First-principles data

formula & symmetry & case & functional & remark & result \\
\hline
4H-SiC & P63mc & interstitial Ni & r2SCAN with HSE06 band edges & a lower state may be missing; a further charge may be stable; a charge may not be stable & maximum stable charge state 2 e \\
diamond cubic silicon & Fd$\bar{3}$m & substitutional Ir impurity & DD-RSH-CAM & - & maximum stable charge state 1 e; lower end of the stable charge-state range -1 e \\
C & Fd-3m & Gd on C's site & DD-RSH-CAM & this method missed its lab check & maximum stable charge state 2 e; lower end of the stable charge-state range -1 e \\
ceria (CeO$_{2}$) & Fm$\bar{3}$m & F interstitial defect & DD-RSH-CAM & a lower state may be missing; the guest may have taken a host atom's site; this method missed its lab check & maximum stable charge state 3 e \\
zinc-blende GeSi & - & substitutional Co impurity at the Si site & r2SCAN with HSE06 band edges & a charge may not be stable; this method missed its lab check & maximum stable charge state 1 e \\
YAl$_{3}$N$_{4}$ & Cm & B interstitial defect, chemically ordered alloy & r2SCAN with HSE06 band edges & a lower state may be missing; the guest may have taken a host atom's site & maximum stable charge state 3 e \\
CuAu-ordered GaAlAs$_{2}$ & - & substitutional C impurity at the As site, chemically ordered alloy & r2SCAN with HSE06 band edges & this method missed its lab check & maximum stable charge state 0.00 e; lower end of the stable charge-state range -1 e \\
zinc-blende GaAs & F-43m & Zn on Ga's site & HSE06 hybrid DFT & not checked against measurements & maximum stable charge state 0.00 e; lower end of the stable charge-state range -1 e \\
wurtzite GaN & P63mc & Ni on Ga's site & r2SCAN with HSE06 band edges & a further charge may be stable; this method missed its lab check & maximum stable charge state 0.00 e; lower end of the stable charge-state range -1 e \\
GaAl$_{7}$N$_{8}$ & Cm & Ni interstitial defect, chemically ordered alloy & r2SCAN with HSE06 band edges & a lower state may be missing & maximum stable charge state 2 e \\
HZO (HfZrO$_{4}$) & P$\bar{1}$ & substitutional As impurity at the O site, ordered alloy, Wyckoff position 2i with 1 Hf, 2 Zr and 1 O neighbors at an average distance of 2.20 Å & r2SCAN with HSE06 band edges & a further charge may be stable; this method missed its lab check & maximum stable charge state 5 e; lower end of the stable charge-state range -1 e \\
zinc orthostannate (Zn$_{2}$SnO$_{4}$) & P4$_{1}$22 & substitutional Bi impurity at the Sn site & r2SCAN with HSE06 band edges & this method missed its lab check & maximum stable charge state 1 e; lower end of the stable charge-state range -1 e \\
2H-MoSe2 & P63/mmc & Ge on Se's site & HSE06 hybrid DFT & - & maximum stable charge state 0.00 e; lower end of the stable charge-state range -2 e \\
hawleyite (cadmium sulfide) & - & substitutional W impurity at the Cd site & HSE06 hybrid DFT & a charge may not be stable; a further charge may be stable & maximum stable charge state 4 e \\
zirconia (ZrO$_{2}$) & P4$_{2}$/nmc & substitutional Pb impurity at the Zr site & r2SCAN with HSE06 band edges & a further charge may be stable & maximum stable charge state 0.00 e; lower end of the stable charge-state range -2 e \\
bixbyite lanthanum oxide & - & Li interstitial defect & r2SCAN with HSE06 band edges & a lower state may be missing; a further charge may be stable & maximum stable charge state 1 e; lower end of the stable charge-state range 0.00 e \\
tetragonal BaTiO3 & P4mm & interstitial Si & DD-RSH-CAM & the perfect host is probably unstable at 0 K; a further charge may be stable; a lower state may be missing; this method missed its lab check & maximum stable charge state 4 e; lower end of the stable charge-state range 0.00 e \\
Al7BN8 & Cm & Y on Al's site, an ordered alloy, on the 4b site with 4 N neighbours at a mean 1.90 Å & DD-RSH-CAM & a further charge may be stable & maximum stable charge state 3 e \\
sapphire (alumina) & - & Mn interstitial defect & HSE06 hybrid DFT & a lower state may be missing; a further charge may be stable; this method missed its lab check & maximum stable charge state 4 e; lower end of the stable charge-state range -2 e \\
rutile magnesium fluoride & P4$_{2}$/mnm & substitutional W impurity at the Mg site & r2SCAN with HSE06 band edges & a further charge may be stable; the carriers may be the host's own; a charge may not be stable & maximum stable charge state 4 e \\
rhombohedral antimony telluride & - & Al interstitial defect & r2SCAN+rVV10 with HSE06 band edges & a lower state may be missing; a further charge may be stable; a charge may not be stable; this method missed its lab check & maximum stable charge state 3 e; lower end of the stable charge-state range 1 e \\
α-tin monoxide & P4/nmm & substitutional Rh impurity at the Sn site & HSE06 hybrid DFT & this method missed its lab check & maximum stable charge state 0.00 e; lower end of the stable charge-state range -1 e \\
2H-tungsten diselenide & - & substitutional Hf impurity at the W site & HSE06 hybrid DFT & a lower state may be missing & maximum stable charge state 0.00 e \\
GeSi$_{3}$ & P$\bar{4}$m2 & substitutional H impurity at the Ge site, chemically ordered alloy & HSE06 hybrid DFT & a further charge may be stable; this method missed its lab check & maximum stable charge state 0.00 e; lower end of the stable charge-state range -1 e \\